compound & space group & system & theory & surface energy [J/m^2] \\
\hline
Fe2 Ni1 Pt1 & R-3m, No. 166 & (11-20) slab, 3.9 Å film & PBEsol & 2.34 \\